First-principles data

crystal; space group; system; functional; remark; result
Pt; Fm3̄m, cubic; Heᵢ, competing low-energy geometry, He–Pt coordination number 6, d(He–nearest ideal Pt site) = 1.97 Å; RPBE on rescaled r2SCAN geometries; "not checked against measurements; run without spin, though r2SCAN would give the crystal moments"; "relative energy (above r2SCAN's most stable site, which has He next to 2 Pt; without zero-point energy) 0.00 eV"
splitting of Ni(CH₃)Cl* into NiCl* and CH₃* on the NiAl(100) surface with aluminum as the outermost layer; -; -; harmonic transition-state theory on RPBE//rev-vdW-DF2; the saddle has no imaginary mode on a rigid slab; "log10 of the forward rate constant in s⁻¹ (200 °C) 8.5; log10 of the forward rate constant in s⁻¹ (300 °C) 9.3; log10 of the forward rate constant in s⁻¹ (400 °C) 9.9; log10 of the backward rate constant in s⁻¹ (300 °C, per site at unit coverages) 5.8"
YMg₂Cu₉; P6₃/mmc, hexagonal; relaxed using the r2SCAN functional; r2SCAN + SOC + Boltzmann transport with a constant relaxation time; "the same calculation in r2SCAN missed its lab check on Hall coefficients for a constant mean free path; so anisotropic that a polycrystal's value can lie far from the mean"; "ordinary weak-field Hall coefficient at 295 K (negative if electron-like) (field along a) 2.62 ×10⁻¹⁰ m³/C; ordinary weak-field Hall coefficient at 295 K (negative if electron-like) (field along c) -1.67 ×10⁻¹⁰ m³/C; ordinary weak-field Hall coefficient at 295 K (negative if electron-like) (averaged over directions) 1.19 ×10⁻¹⁰ m³/C"
β-ZrF₄ (1̄11) surface; -; reaction Zr(NH3)* + NH3(g) → Zr(NH3)2* at a top Zr atom (originally bonded to 6 F), cell area 1.80 nm²; HSE06-D3(BJ)//r2SCAN+rVV10; "not checked against measurements; a state may be metastable"; reaction energy of the ligand's uptake -0.91 eV